Simulation summary

Ga-Zn-O in the amorphous phase (Ga:Zn at. ratio 1:2), O atom (bonded to 1 Ga and 3 Zn; 3.94 Å from the defect) at interstitial H (charge +1; as a hydroxyl; nearest metals Zn at 2.2 Å, Ga at 2.5 Å, Zn at 2.5 Å, Zn at 2.9 Å and Ga at 3.0 Å) / LAK on r²SCAN geometries (remark: such values missed their lab check; a learned potential made the glass; the sign means little, as η is near 1) / ¹⁷O C_Q -2.42 MHz
4H-silicon carbide [P63mc], nitrogen on the carbon site complexed with chlorine on the carbon site, 4H polytype, charge -1, spin 1/2, on the hexagonal site of C and the hexagonal site of C, about C1 symmetry, nucleus: Si with 4 C at 1.88 to 1.89 Å, 2.68 Å from the atom with the most spin / DD-PBE0 on HSE06 geometries (remark: rough, as it's sensitive to the k-mesh; the isotropic part lacks core polarization) / Si-29 contact hyperfine constant -31.0 MHz / A_dip(²⁹Si) (A∥ = A_iso + 2A_dip) -1.49 MHz
silicon (space group Fd-3m) substitutionally doped with selenium to 7.7×10²⁰ atoms/cm³ (1.56 atomic percent), neutral dopants arranged periodically, fixed undoped r2SCAN cell, without spin-orbit interaction / HSE06 on r²SCAN geometries (remark: not checked against measurements; its carriers are neither clearly free nor bound; the conduction band edge is ill-defined) / conduction band edge shift ΔEc on doping (lowest split level) -0.313 eV / spectral weight of the lowest level of the split conduction band edge 48 % / energy of the second-lowest split conduction-band-edge level in the doped crystal relative to the undoped edge 0.027 eV / spectral weight carried by the second-lowest level arising from the conduction-band-edge splitting 27 % / doping-induced shift of the third-lowest sublevel of the split conduction band edge 0.280 eV / spectral weight of the third-lowest CBM-derived level 22 %
(0001)-oriented α-Al2O3 with a hydroxylated surface (15.3 bridging OH sites/nm²), gain peak (mostly the O-H stretch of hydrogen-bonded OH bonded to two Al and Ru; the higher in wavenumber of 2 such) in the infrared difference spectrum (after less before, reacting groups only, field normal to the surface, 20 cm-1 line width) of the step O-H* + Ru(EtCp)2 → O-Ru(EtCp)* + EtCpH, in-plane cell area of 1.4 nm² / r²SCAN+rVV10 (remark: not checked against measurements; the product may have lower forms) / ΔIIR gained per cell (equal-height single line) 6.9 km/mol
ZrC (zirconium carbide) [Fm-3m], bismuth on the carbon site, Δμi ≤ 0 and vacancy E_f ≥ 0 as the only bounds on the rich limits, no limits from other compounds / r²SCAN (remark: not checked against measurements) / dissolution energy of Bi from bulk Bi (Zr-rich) 5.65 eV / dissolution energy of Bi from bulk Bi (C-rich) 6.80 eV
the reaction IrH(CO)4* → Ir(CO)4* + H* on Ir(111) precovered with 7.8 O per nm², 1.03 nm² cell / harmonic transition-state theory on r²SCAN+rVV10//rev-vdW-DF2 (remark: the same calculation in rev-vdW-DF2 missed its lab check on clean surfaces' barriers; the layer rearranges into a higher form than its reference, and a lower one may exist; an adsorbed state may be short-lived; may be too fast, as any rise to the separated fragments isn't counted) / lg(k_fwd/s⁻¹) at 200 °C 12.5 / lg(k_fwd/s⁻¹) at 300 °C 12.6 / lg(k_fwd/s⁻¹) at 400 °C 12.6
an O vacancy near the interface of orthorhombic Hf0.5Zr0.5O2(100) on amorphous Al2O3, 2.9 Å into the amorphous Al2O3 from interface 2, at a site bonded to 3 Al / TASK (remark: one site in one model; one charge is only metastable; the glass itself may hold the carrier; a lower structure may be missing; the same calculation in HSE06 missed its lab check) / Et − EV (+2/+1, o-Hf0.5Zr0.5O2) 5.81 eV
bilayer of α-In2Se3-type In2S3 (fourfold side down) on α-In2Se3-type In2S3 (fourfold side up) midway between AcBbA BcCaB and AcBbA CaAbC stacking, compressive normal stress of 1 GPa across the layers, letters run bottom to top, capital letters denote anions / r²SCAN+rVV10 (remark: not checked against measurements; a layer's own planes slip at some shifts, so it may keep its form only by symmetry) / energy (enthalpy) relative to AcBbA BcCaB stacking 31.06 meV per unit cell / vertical separation between the closest atomic planes of neighboring layers 2.994 Å
monoclinic hafnium oxide, sulfur on the oxygen site complexed with lutetium on the hafnium site, most stable configuration of each charge state / DD-r²SCAN (remark: not checked against measurements) / minimum principal component of the elastic dipole tensor, charge state -1, Fermi level at the valence band maximum (positive for expansion) 1.0 eV / intermediate principal double-force moment of the defect (elastic dipole, positive = expansive), charge -1, Fermi level at the top of the valence band 15.7 eV / largest principal value of the elastic dipole tensor in charge state -1 with the Fermi level at the VBM (positive for lattice expansion) 29.5 eV
TaC (tantalum carbide) [Fm-3m], freestanding 2.97-nm-thick (111)-oriented thin film, 23 atomic layers, Ta-terminated on both sides, T = 300 K, transport along [10-1] / r²SCAN (remark: not checked against measurements) / width-normalized ballistic conductance at ΔEF = -0.2 eV 23.6 G₀/nm / width-normalized ballistic conductance at ΔEF = -0.1 eV 22.9 G₀/nm / width-normalized ballistic conductance at ΔEF = +0.1 eV 20.3 G₀/nm / width-normalized ballistic conductance at ΔEF = +0.2 eV 23.3 G₀/nm
amorphous Al2O3 between Mo(110) electrodes with 6.2 more O per nm², O atom (bonded to 2 Al at 1.72 to 1.86 Å and 1 La at 2.29 Å; bonded to the added La; 3.5 Å into the amorphous Al2O3 from the electrode's outer plane) at La on Al's site (2.4 Å into the amorphous Al2O3 from the electrode's outer plane) in a stack / PBEsol ΔSCF on r²SCAN geometries (remark: atoms' shifts narrowly missed their lab check; one small model of the interface; the stack has a lower, rebuilt form) / O 1s core-level shift relative to the same atom in the defect-free structure -0.59 eV / ΔEB^initial(O 1s) vs. the same atom without the defect -0.36 eV / final-state contribution to the O 1s core-level shift relative to the same atom without the defect -0.23 eV
tetragonal SrTiO3(001) surface with TiO2 termination, bare to begin with, plus 5.0 adsorbed HBr per nm², surface area of 1.21 nm² per cell / r²SCAN+rVV10 (remark: a rebuilt layer, which a real surface needn't reach) / mean QTAIM (Bader) atomic charge in the starting surface, surface O subsequently bonded to 1 added H -1.25 e / mean net atomic charge (Bader) after modification, surface O with 1 added H neighbours -1.32 e / mean length of the intact back bonds to Sr, Ti before the modification (surface O bonded to 1 H of the added atoms) 2.262 Å / mean length of the intact back bonds to Sr, Ti after the modification (surface O bonded to 1 H of the added atoms) 2.400 Å